Computed values

Task: estimate the DFT-r2SCAN result for Ca₂Pd₃As₂ [C2/m, no. 12].
Answer: plasma frequency 3.38 eV, rms band velocity at the Fermi level 4.36 ×10⁵ m/s, ρ·λ 19.9 ×10⁻¹⁶ Ω m², minimum plasma frequency 2.11 eV, maximum plasma energy ħω_p 3.94 eV and ρ_0λ along the best axis 15.2 ×10⁻¹⁶ Ω m²

Q: What does DFT-r2SCAN give for NiCr₂S₄ [Fd-3m, no. 227]?
A: The plasma frequency is 2.08 eV, the rms band velocity at the Fermi level is 2.09 ×10⁵ m/s, the ρ·λ is 26.8 ×10⁻¹⁶ Ω m² and the current spin polarisation P is 96 %.